DFT results

Q: What does DFT-PBEsol give for RuAl [Pm-3m, No. 221] (constant hydrostatic P = −2 GPa, tension ∥ [111], other σij relaxed, σ and ε referenced to the state under P alone) (remark: not checked against measurements; in r2SCAN an instability sets in before the peak)?
A: The ideal tensile strength (first peak of the true stress) is 23.3 GPa and the engineering tensile strain at the peak stress is 17.5 %.

Q: What does scalar-relativistic r2SCAN give for an isolated pair of neutral B and Mo atoms (lowest electronic state found)?
A: The highest occupied orbital energy (0.125 Å apart) is -4.67 eV, the highest occupied orbital energy (0.15 Å apart) is -4.78 eV, the highest occupied orbital energy (0.2 Å apart) is -4.91 eV, the highest occupied orbital energy (0.25 Å apart) is -4.46 eV, the highest occupied orbital energy (0.3 Å apart) is -4.45 eV and the highest occupied orbital energy (0.35 Å apart) is -4.32 eV.

Task: estimate the transition-state theory on HSE06-D3(BJ)//r2SCAN+rVV10 result for the reaction Ru(PhEt)(Et-chd·H)* + H2 → RuH(PhEt)(Et-chd·H)* + H* (with that H on an atom that held the fragment) on methylated amorphous SiO2 (a model of SiOCH), with 2.8 Si-CH3 and 1.4 OH per nm², carrying the product of O-H* + Ru(PhEt)(Et-chd) → O-Ru(PhEt)(Et-chd·H)* (1.45 nm² cell, gas at 10 Pa) (remark: not checked against measurements; a by-product's leaving isn't counted; a lower path may exist; a product has no bond to the surface, and might desorb; one patch of a glass that a learned potential made; other bonds change too; the product can fall back, so it assumes a further step that takes 1 s; the slab may have a lower form).
Answer: log10 of the net rate per site in s⁻¹, ignoring competing reactions (150 °C) -10.9, log10 of the net rate per site in s⁻¹, ignoring competing reactions (250 °C) -8.2, log10 of the net rate per site in s⁻¹, ignoring competing reactions (350 °C) -6.4 and log10 of the net rate per site in s⁻¹, ignoring competing reactions (450 °C) -5.9

Task: estimate the DFT-HSE06 result for W on Hf's site next to interstitial H in HfZrO4 [Pc] (an ordered alloy, in its lowest form at each charge) (remark: the supercell may bias an open shell's anisotropy; not checked against measurements).
Answer: lowest principal value of the elastic dipole (positive if it expands the crystal) (charge +1, Fermi level at the valence band top) -5.7 eV, middle principal value of the elastic dipole (positive if it expands the crystal) (charge +1, Fermi level at the valence band top) 0.0 eV and highest principal value of the elastic dipole (positive if it expands the crystal) (charge +1, Fermi level at the valence band top) 1.9 eV

Task: estimate the harmonic transition-state theory on RPBE//rev-vdW-DF2 result for the surface reaction AlClI3* → AlI3* + Cl* on the Al-terminated γ-TiAl(110) surface (remark: a bond is so stretched that an adsorbate may be little more than its pieces; the saddle has no imaginary mode on a rigid slab; a reactant or product has no intact minimum; further bonds break past the saddle).
Answer: log10 of the forward rate constant in s⁻¹ (200 °C) 12.1, log10 of the forward rate constant in s⁻¹ (300 °C) 12.1 and log10 of the forward rate constant in s⁻¹ (400 °C) 12.1

Task: estimate the DFT-r2SCAN result for interstitial carbon in 4H-SiC (total spin moment of 1 μB in the +1 charge state and 2 μB in the 0 charge state) (remark: the spin is unsure; this method missed its lab check).
Answer: transition level above valence band (+1/0) 1.16 eV and transition level below conduction band (+1/0) 1.45 eV

Q: What does optB88-vdW//rev-vdW-DF2 give for CCC(CH3)CO adsorbed on Ru(10-15) (remark: the same calculation in rev-vdW-DF2 missed its lab check)?
A: The formation energy (against CH4(g), H2O(g) and H2(g)) is 4.41 eV.

Task: estimate the rev-vdW-DF2 on r2SCAN+rVV10 geometries result for one Zr atom on free-standing graphene with a six-atom hole (one ring) whose 6 rim atoms are replaced by O (remark: the same calculation in r2SCAN+rVV10 missed its lab check; a lower state that displaces an atom of the sheet isn't counted).
Answer: binding energy (at its deepest site, against the free atom, positive if bound) 5.38 eV and energy relative to an adatom on the pristine sheet (at its deepest site) -3.23 eV